InRhMg₂ (space group Cmcm), [001], [010] shear strain component = +1.2%
functional: DFT (r2SCAN)
nearest-neighbor distance averaged over all atoms: 2.816 Å
minimum distance from Mg to its nearest neighbors: 2.780 Å
d_max from Mg to its first coordination shell: 3.066 Å

Pt₂TiS₅Se (space group Cm)
functional: HSE06+D3(BJ)
calculated lowest direct bandgap: 1.371 eV

PbCoMn₂ (space group F-43m)
functional: PET-OMat-S (machine-learned potential)
c11: 65.20 GPa
c12: 68.53 GPa
c44: 42.89 GPa

Tl6OSe2 (space group P-3m1)
functional: hybrid DFT (HSE06)
calculated lowest direct bandgap: 1.081 eV
hole effective mass (harmonic mean over directions): 0.546 m0

Al₂Mg₃S₆ (space group R3)
functional: AK13
hole effective mass (harmonic mean over directions): 3.617 m0

GaAg₃ (space group Pm-3m)
functional: DFT (r2SCAN)
cell volume per atom: 17 A^3/atom

VWHfTe₆ (space group P3m1)
functional: DFT (LDA)
calculated band gap Eg: 0.0 eV

InCu₂Ca (space group R-3m)
functional: hybrid DFT (HSE06)
wavenumber of the lowest-lying optical phonon at the Brillouin zone centre (negative if imaginary): 63.59 cm⁻¹